First-principles data

Task: estimate the DFT-PBEsol result for Mo₄Ru₅Al (space group P4/mmm).
Answer: volume 14 Å^3/atom

Task: estimate the r²SCAN+rVV10 result for GeC (space group P63/mmc) (-3.6% uniaxial strain along [0001]).
Answer: volume 16 Å^3/atom